ordered GaSb0.75P0.25 [P-43m, #215] by HSE06 hybrid DFT → calculated band gap Eg 0.57 eV
FeO [C2/c] by HSE06 hybrid DFT → calculated band gap Eg 2.29 eV
Nb5Ge4 [Pnma] by r2SCAN meta-GGA → formation enthalpy -0.45 eV atom⁻¹
MnCo2Ga3 [P4/mmm] by r2SCAN meta-GGA → increase in the magnetic moments when the cell volume grows by 1% 2.84 %
Co2ZrAl [Fm-3m] by r2SCAN meta-GGA → modulus of rigidity (G) 98 GPa, Young's modulus (Y) 242 GPa
Fe3Co7 [C2/m], (201) surface by r2SCAN meta-GGA → workfunction 4.39 eV
rubidium telluride [P6_3/mmc, #194] by r2SCAN meta-GGA → modulus of rigidity (G) 7 GPa, Young's modulus (Y) 17 GPa
Ba5Cr5O14 [P-3m1] by HSE06 hybrid DFT → calculated lowest direct bandgap 1.98 eV, density ρ 5.74 g/cm3, formation energy with respect to competing phases 7 meV atom⁻¹
α-sodium thiophosphate by diffusion Monte Carlo on cohesion (with LDA's fixed nodes, against r2SCAN+rVV10) → DMC correction to the cohesive energy -0.11 eV atom⁻¹
Be2MgSe3 [Cc, #9] by GW (G0W0@HSE06) → calculated band gap Eg 4.57 eV
Rh4Zn3As [P4/mmm] by r2SCAN+rVV10 → formation enthalpy -0.49 eV atom⁻¹
Sn11Ni4Li9 [Cmmm, #65] by r2SCAN meta-GGA → magnetic moment per atom 0.00 μB per atom